* Cu₄AgGa in Cmmm, orthorhombic: HSE06 ΔHf -0.02 eV atom⁻¹
* RhAl₃ in P6₃/mmc, hexagonal: PET-MAD-S 1.6 (machine-learned potential) ΔHf -0.71 eV atom⁻¹
* Hf₂TaTiO₈ in C222, orthorhombic: PBEsol ΔHf -3.28 eV atom⁻¹
* Mg₃Y₃AuSi₂ in P6̄2m, hexagonal: PBEsol ΔHf -0.72 eV atom⁻¹
* Sr₂La₂ZnW₂O₁₂ in R3̄m, rhombohedral: r2SCAN ΔHf -2.97 eV atom⁻¹
* Ag12Sn2BiP in I4/mmm: BEEF-vdW (remark: doubtful: it includes the strain energy of another functional's geometry) ΔHf 0.10 eV atom⁻¹
* BaSiOSe₂ in P2₁2₁2₁, orthorhombic: PBEsol ΔHf -1.87 eV atom⁻¹
* Hf₄Pd in I4/mmm, tetragonal: PBEsol ΔHf -0.28 eV atom⁻¹
* Ti₅Hf in Amm2, orthorhombic: r2SCAN ΔHf 0.02 eV atom⁻¹
* CuInI4 in C2/m: r2SCAN+D3(BJ) ΔHf -0.65 eV atom⁻¹
* Ga₄Al₃As₇ in R3, rhombohedral: MS0 (remark: doubtful: it includes the strain energy of another functional's geometry) ΔHf -0.48 eV atom⁻¹
* WGaF₆ in F4̄3m, cubic: r2SCAN+SOC ΔHf -2.38 eV atom⁻¹